hydroxylated (101) surface of α-cristobalite SiO2, 4.9 OH nm⁻², all single silanols, reaction Mg-O-H* + Hf(NMe2)4 → Mg-O-Hf(NMe2)3* + HNMe2 (next cycle's ligand exchange; following O-H* + MgCp2 → O-Mg(C5H5)* + CpH and then O-Mg(C5H5)* + H2O → O-Mg(OH)* + CpH; the grafted Mg is bonded to two O and one OH of the surface), 1.63 nm² cell
functional: ωB97M-V//r2SCAN+rVV10
remark: not checked against measurements; other bonds change too; the reference surface relaxed to a lower form
adsorption energy before reaction (negative if bound): -1.92 eV

OH⁻ attack on a Si(GeH3)2F-GeH3 cluster representing SiGe with Si–Ge bond rupture in aqueous medium, 3 further explicit waters, etchant at 1 mol/L, associative path
functional: r2SCAN-D4/SMD//B3LYP-D4
remark: this method missed its lab check
Gibbs energy of the reactant complex relative to the separated reactants (25 °C): 29.8 kJ/mol
Gibbs energy of the first transition state relative to the separated reactants (Si-O forms and 2 H transfers, 25 °C): 29.6 kJ/mol
Gibbs energy of the first intermediate relative to the separated reactants (adduct, 25 °C): -19.8 kJ/mol
Gibbs energy of the second intermediate relative to the separated reactants (with the bond broken and a new group on the center, 25 °C): -15.5 kJ/mol
Gibbs energy of the third transition state relative to the separated reactants (H transfer, 25 °C): -19.4 kJ/mol
Gibbs energy of the product complex relative to the separated reactants (25 °C): -90.7 kJ/mol